Task: estimate the DFT-r2SCAN result for B3Ba2ClO9Sr3 [C2221].
Answer: E_form -3.06 eV/atom

Task: estimate the r²SCAN+rVV10 result for MnS2 [Pnnm].
Answer: E_form -0.65 eV/atom
In experiments on MnS2 (hauserite, Pa-3), the formation enthalpy is -223.8 kJ/mol (298.15 K).

Q: What does DFT-r2SCAN give for Fe2Mg8O11 [C222]?
A: The E_form is -2.63 eV/atom.

Q: What does DFT-r2SCAN give for Fe2Ge2Ho [I4/mmm]?
A: The E_form is -0.48 eV/atom.

Task: estimate the DFT-r2SCAN result for In2Ir [Fm-3m].
Answer: E_form -0.28 eV/atom

Task: estimate the DFT-r2SCAN result for CuIrO3 [Fd-3m].
Answer: E_form -0.55 eV/atom

Q: What does DFT-r2SCAN give for CaCo4N4 [I4/m]?
A: The E_form is -0.10 eV/atom.

Task: estimate the DFT-r2SCAN result for BaHgGe2O6 [C2/c].
Answer: E_form -1.84 eV/atom

Q: What does DFT-r2SCAN give for Al6B [P-3m1]?
A: The E_form is 0.06 eV/atom.

Q: What does DFT-HSE06 give for GaAl2V3O12 [P-1]?
A: The E_form is -2.56 eV/atom.

Task: estimate the DFT-r2SCAN result for Si2W5 [Cmmm].
Answer: E_form 0.09 eV/atom

Q: What does DFT-r2SCAN give for Nb2O9V4 [P31]?
A: The E_form is -2.59 eV/atom.

Q: What does r²SCAN+U give for Fe3GaIn3MnO12 [P63/mmc]?
A: The E_form is -1.85 eV/atom.

Task: estimate the DFT-r2SCAN result for N4Ti2Zr [Pnma].
Answer: E_form -1.68 eV/atom

Q: What does r²SCAN+rVV10 give for GaMoO6Y [Pna21]?
A: The E_form is -2.70 eV/atom.

Q: What does DFT-r2SCAN give for CTi4 [R-3m] (no spin)?
A: The E_form is -0.42 eV/atom.

Task: estimate the DFT-r2SCAN result for Li3TiN2 [Ia-3].
Answer: E_form -0.95 eV/atom

Q: What does DFT-r2SCAN give for BaGa3SbO5 [P-1]?
A: The E_form is -2.01 eV/atom.

Q: What does DFT-r2SCAN give for Mn4NTi4 [Pmna]?
A: The E_form is -0.54 eV/atom.

Task: estimate the DFT-r2SCAN result for Fe2SBr2 [C2].
Answer: E_form -0.63 eV/atom

Task: estimate the r²SCAN+rVV10 result for AgBi3 [Pnma].
Answer: E_form 0.16 eV/atom

Q: What does DFT-r2SCAN give for Fe4NaSb12 skutterudite?
A: The E_form is -0.02 eV/atom.

Task: estimate the DFT-r2SCAN result for Rb2W2O3(O2)4·3H2O [P-1].
Answer: E_form -1.36 eV/atom

Task: estimate the r²SCAN+rVV10 result for In2SbSe5 [P-3m1].
Answer: E_form -0.45 eV/atom

Task: estimate the DFT-r2SCAN result for BaO5Zn4 [I-4].
Answer: E_form -1.81 eV/atom

Q: What does DFT-r2SCAN give for MgSiO3 [R3c]?
A: The E_form is -2.85 eV/atom.
As measured, MgSiO3 (Pbca) has a formation enthalpy of -1546 kJ/mol (298 K).

Q: What does DFT-PBEsol give for Co9Ni3ScSn9Zr8 [P31m]?
A: The E_form is -0.57 eV/atom.

Q: What does r²SCAN+rVV10 give for Mo2Se5Sn [P1]?
A: The E_form is -0.67 eV/atom.

Q: What does r²SCAN+U give for Fe4O40ScTa4Y15 [Pm]?
A: The E_form is -3.47 eV/atom.

Q: What does r²SCAN+rVV10 give for GeTaSe4 [Pm]?
A: The E_form is -0.58 eV/atom.

Task: estimate the DFT-r2SCAN result for CrMnNbNiTi [P4/nmm].
Answer: E_form -0.13 eV/atom

Q: What does r²SCAN+rVV10 give for AgAu2Pb [Fm-3m]?
A: The E_form is 0.01 eV/atom.